Calculated properties

r²SCAN+U predicts that F5Ni3O (P21) has a net magnetic moment of 0.00 μB/atom. DFT-r2SCAN predicts that La4ZnAl (C2/m) has a net magnetic moment of 0.37 μB/atom. r²SCAN+U gives AlO9Sr3V2 (P-3m1) a net magnetic moment of 0.07 μB/atom. DFT-r2SCAN gives CoInPtZr (F-43m) a net magnetic moment of 0.00 μB/atom. r²SCAN+U+rVV10 gives FeAlO2Cl2 (Pmm2) a net magnetic moment of 0.00 μB/atom. r²SCAN+U+rVV10 gives Be2I8Mn (C2/m) a net magnetic moment of 0.27 μB/atom. DFT-r2SCAN predicts that O3Rb (P21/c) has a net magnetic moment of 0.00 μB/atom. r²SCAN+U predicts that FeMg5O6 (C2/m) has a net magnetic moment of 0.00 μB/atom.